gas-phase formation of SiFI3 and HF from SiF2I2 and HI by protonolysis
functional: ωB97M-V//ωB97X-D3(BJ)
Eckart tunneling coefficient of the highest-lying transition state at 100 °C: 1
Eckart tunneling coefficient of the highest-lying transition state at 200 °C: 1
Eckart tunneling coefficient of the highest-lying transition state at 300 °C: 1
Eckart tunneling coefficient of the highest-lying transition state at 400 °C: 1

the gas-phase silylation MoBr4 + SiHCl3 → Mo(SiCl3)Br3 + HBr
functional: ωB97M-V//ωB97X-D3(BJ) (ωB97X-V for some structures)
Eckart tunneling coefficient of the highest-lying transition state at 100 °C: 1.3
Eckart tunneling coefficient of the highest-lying transition state at 200 °C: 1.2
Eckart tunneling coefficient of the highest-lying transition state at 300 °C: 1.1
Eckart tunneling coefficient of the highest-lying transition state at 400 °C: 1.1

protolysis reaction Zn(C2H5)2(g) + (CH3)3CNH2(g) → Zn((CH3)3CNH)(C2H5)(g) + C2H6(g)
functional: ωB97M-V//ωB97X-D3(BJ)
Eckart tunneling coefficient of the highest-lying transition state at 100 °C: 9.4
Eckart tunneling coefficient of the highest-lying transition state at 200 °C: 3.3
Eckart tunneling coefficient of the highest-lying transition state at 300 °C: 2.2
Eckart tunneling coefficient of the highest-lying transition state at 400 °C: 1.7

the gas-phase addition Mo((CH3)3CN)2Cl2 + N2H4 → Mo((CH3)3CNH)((CH3)3CN)(NH2NH)Cl2
functional: ωB97M-V//ωB97X-D3(BJ) (ωB97X-V for some structures)
Eckart tunneling coefficient of the highest-lying transition state at 100 °C: 7.4
Eckart tunneling coefficient of the highest-lying transition state at 200 °C: 3.1
Eckart tunneling coefficient of the highest-lying transition state at 300 °C: 2.1
Eckart tunneling coefficient of the highest-lying transition state at 400 °C: 1.7

gas-phase reaction WOCl4 + CH3C(O)OH → WO(CH3C(O)O)Cl3 + HCl
functional: ωB97M-V//ωB97X-D3(BJ)
Eckart tunneling coefficient of the highest-lying transition state at 100 °C: 1
Eckart tunneling coefficient of the highest-lying transition state at 200 °C: 1
Eckart tunneling coefficient of the highest-lying transition state at 300 °C: 1
Eckart tunneling coefficient of the highest-lying transition state at 400 °C: 1

gas-phase ligand-exchange reaction RuH3(O)F + SiH4 → RuH4(O) + SiH3F
functional: ωB97M-V//ωB97X-D3(BJ)
Eckart tunneling coefficient of the highest-lying transition state at 100 °C: 1
Eckart tunneling coefficient of the highest-lying transition state at 200 °C: 1
Eckart tunneling coefficient of the highest-lying transition state at 300 °C: 1
Eckart tunneling coefficient of the highest-lying transition state at 400 °C: 1

the gas-phase oxidative addition RhH(PF3)3 + HCl → RhH2Cl(PF3)3
functional: ωB97M-V//ωB97X-D3(BJ)
Eckart tunneling coefficient of the highest-lying transition state at 100 °C: 1.5
Eckart tunneling coefficient of the highest-lying transition state at 200 °C: 1.3
Eckart tunneling coefficient of the highest-lying transition state at 300 °C: 1.2
Eckart tunneling coefficient of the highest-lying transition state at 400 °C: 1.1

the gas-phase ligand exchange SnH3Cl + SiH4 → SnH4 + SiH3Cl
functional: ωB97M-V//ωB97X-D3(BJ)
Eckart tunneling coefficient of the highest-lying transition state at 100 °C: 1.1
Eckart tunneling coefficient of the highest-lying transition state at 200 °C: 1
Eckart tunneling coefficient of the highest-lying transition state at 300 °C: 1
Eckart tunneling coefficient of the highest-lying transition state at 400 °C: 1

gas-phase formation of Ta(CH3)2(PH2)Cl2 and CH4 from Ta(CH3)3Cl2 and PH3 by protonolysis
functional: ωB97M-V//ωB97X-D3(BJ)
Eckart tunneling coefficient of the highest-lying transition state at 100 °C: 1.8
Eckart tunneling coefficient of the highest-lying transition state at 200 °C: 1.4
Eckart tunneling coefficient of the highest-lying transition state at 300 °C: 1.3
Eckart tunneling coefficient of the highest-lying transition state at 400 °C: 1.2

gas-phase formation of In(NH2)3 and CH4 from In(CH3)(NH2)2 and NH3 by protonolysis
functional: ωB97M-V//ωB97X-D3(BJ)
Eckart tunneling coefficient of the highest-lying transition state at 100 °C: 9.7
Eckart tunneling coefficient of the highest-lying transition state at 200 °C: 3.4
Eckart tunneling coefficient of the highest-lying transition state at 300 °C: 2.2
Eckart tunneling coefficient of the highest-lying transition state at 400 °C: 1.7

gas-phase abstraction Rh(EtCp)(CO)2 + Br → Rh(cyclo[C(CHCH3)CHCHCHCH])(CO)2 + HBr
functional: ωB97M-V//ωB97X-D3(BJ)
Eckart tunneling coefficient of the highest-lying transition state at 100 °C: 1
Eckart tunneling coefficient of the highest-lying transition state at 200 °C: 1
Eckart tunneling coefficient of the highest-lying transition state at 300 °C: 1
Eckart tunneling coefficient of the highest-lying transition state at 400 °C: 1

gas-phase oxidative addition Ru(Me-amd)2(CO) + HI → RuH(Me-amd)2I(CO), Me-amd: N,N'-dimethylacetamidinate
functional: ωB97M-V//ωB97X-D3(BJ)
Eckart tunneling coefficient of the highest-lying transition state at 100 °C: 1
Eckart tunneling coefficient of the highest-lying transition state at 200 °C: 1
Eckart tunneling coefficient of the highest-lying transition state at 300 °C: 1
Eckart tunneling coefficient of the highest-lying transition state at 400 °C: 1

the gas-phase protolysis SiH2I2 + HN(CH3)2 → SiHI2N(CH3)2 + H2
functional: ωB97M-V//ωB97X-D3(BJ)
Eckart tunneling coefficient of the highest-lying transition state at 100 °C: 7.2
Eckart tunneling coefficient of the highest-lying transition state at 200 °C: 2.9
Eckart tunneling coefficient of the highest-lying transition state at 300 °C: 2
Eckart tunneling coefficient of the highest-lying transition state at 400 °C: 1.6

gas-phase formation of WH4Cl2 and HCl from WH3Cl3 and H2 by protonolysis
functional: ωB97M-V//ωB97X-D3(BJ)
Eckart tunneling coefficient of the highest-lying transition state at 100 °C: 1.3
Eckart tunneling coefficient of the highest-lying transition state at 200 °C: 1.2
Eckart tunneling coefficient of the highest-lying transition state at 300 °C: 1.1
Eckart tunneling coefficient of the highest-lying transition state at 400 °C: 1.1

the gas-phase protolysis Ta(OH)3I2 + H2O → Ta(OH)4I + HI
functional: ωB97M-V//ωB97X-D3(BJ)
Eckart tunneling coefficient of the highest-lying transition state at 100 °C: 1
Eckart tunneling coefficient of the highest-lying transition state at 200 °C: 1
Eckart tunneling coefficient of the highest-lying transition state at 300 °C: 1
Eckart tunneling coefficient of the highest-lying transition state at 400 °C: 1

gas-phase formation of SiBr3OOH and HBr from SiBr4 and H2O2 by protonolysis
functional: ωB97M-V//ωB97X-D3(BJ)
Eckart tunneling coefficient of the highest-lying transition state at 100 °C: 1.1
Eckart tunneling coefficient of the highest-lying transition state at 200 °C: 1.1
Eckart tunneling coefficient of the highest-lying transition state at 300 °C: 1
Eckart tunneling coefficient of the highest-lying transition state at 400 °C: 1

gas-phase formation of GeH3NHC(CH3)3 and H2 from GeH4 and (CH3)3CNH2 by protonolysis
functional: ωB97M-V//ωB97X-D3(BJ)
Eckart tunneling coefficient of the highest-lying transition state at 100 °C: 4.1
Eckart tunneling coefficient of the highest-lying transition state at 200 °C: 2.2
Eckart tunneling coefficient of the highest-lying transition state at 300 °C: 1.7
Eckart tunneling coefficient of the highest-lying transition state at 400 °C: 1.4

gas-phase abstraction Mo((CH3)3CN)2Cl2 + SiCl3 → Mo((CH3)3CN)2Cl + SiCl4
functional: ωB97M-V//ωB97X-D3(BJ)
Eckart tunneling coefficient of the highest-lying transition state at 100 °C: 1
Eckart tunneling coefficient of the highest-lying transition state at 200 °C: 1
Eckart tunneling coefficient of the highest-lying transition state at 300 °C: 1
Eckart tunneling coefficient of the highest-lying transition state at 400 °C: 1

gas-phase ligand-exchange reaction AlH(C2H5)2 + SiH4 → AlH2(C2H5) + SiH3CH2CH3
functional: ωB97M-V//ωB97X-D3(BJ)
Eckart tunneling coefficient of the highest-lying transition state at 100 °C: 1.1
Eckart tunneling coefficient of the highest-lying transition state at 200 °C: 1.1
Eckart tunneling coefficient of the highest-lying transition state at 300 °C: 1
Eckart tunneling coefficient of the highest-lying transition state at 400 °C: 1

gas-phase addition MoO2(acac)2 + Si2H6 → MoO(SiH3O)(SiH3)(acac)2, acac: acetylacetonate
functional: ωB97M-V//ωB97X-D3(BJ)
Eckart tunneling coefficient of the highest-lying transition state at 100 °C: 1
Eckart tunneling coefficient of the highest-lying transition state at 200 °C: 1
Eckart tunneling coefficient of the highest-lying transition state at 300 °C: 1
Eckart tunneling coefficient of the highest-lying transition state at 400 °C: 1

gas-phase reaction Hf(CH3O)(MeCp)2(CH3) + B(OH)(OSiH3)2 → Hf(OB(OSiH3)2)(CH3O)(MeCp)2 + CH4, second reactant: a molecular model of boron's hydroxyl; surface modeled: silica
functional: ωB97M-V//ωB97X-D3(BJ)
remark: another of the model's groups binds in the highest saddle, which may lie too low
Eckart tunneling coefficient of the highest-lying transition state at 100 °C: 2.4
Eckart tunneling coefficient of the highest-lying transition state at 200 °C: 1.7
Eckart tunneling coefficient of the highest-lying transition state at 300 °C: 1.4
Eckart tunneling coefficient of the highest-lying transition state at 400 °C: 1.3

gas-phase formation of Hf(CH3O)3Cl and HCl from Hf(CH3O)2Cl2 and CH3OH by protonolysis
functional: ωB97M-V//ωB97X-D3(BJ)
Eckart tunneling coefficient of the highest-lying transition state at 100 °C: 1
Eckart tunneling coefficient of the highest-lying transition state at 200 °C: 1
Eckart tunneling coefficient of the highest-lying transition state at 300 °C: 1
Eckart tunneling coefficient of the highest-lying transition state at 400 °C: 1

gas-phase ligand-exchange reaction RuOF4 + SiH2Cl2 → RuH(O)F3 + SiHCl2F
functional: ωB97M-V//ωB97X-D3(BJ)
Eckart tunneling coefficient of the highest-lying transition state at 100 °C: 1
Eckart tunneling coefficient of the highest-lying transition state at 200 °C: 1
Eckart tunneling coefficient of the highest-lying transition state at 300 °C: 1
Eckart tunneling coefficient of the highest-lying transition state at 400 °C: 1

gas-phase oxygen transfer Rh(hfac)(CO)2 + N2O → RhO(hfac)(CO)2 + N2, hfac: hexafluoroacetylacetonate
functional: ωB97M-V//ωB97X-D3(BJ)
κ(Eckart, 100 °C) at the highest triplet-path TS: 1.3
κ(Eckart, 200 °C) at the highest triplet-path TS: 1.2
κ(Eckart, 300 °C) at the highest triplet-path TS: 1.1
κ(Eckart, 400 °C) at the highest triplet-path TS: 1.1